Calculated properties

[HSE06] GaN capped with Si₃N₄ on its polar surfaces, N atom (bonded to 3 Si at 1.72 to 1.75 Å; 3.2 Å from the defect's centre; 3.3 Å into the amorphous Si3N4 from the interface at the Ga face (0001) of GaN) at an N vacancy (charge +1; 3.7 Å into the amorphous Si3N4 from the interface at the Ga face (0001) of GaN) in a stack (remark: one small model of the interface; includes a wider rearrangement of the stack): net charge on N from ground-state IAO population analysis = -1.10 e